DFT results

crystal, symmetry, case, functional, remark, E_form (E_F at midgap) [eV], most stable charge state with the Fermi level at midgap [e]
GaAlSb2, P-4m2, "Ca on Al's site, an ordered alloy, with the pure elements as reservoirs", rev-vdW-DF2 with HSE06 band edges, not checked against measurements, 0.21, -1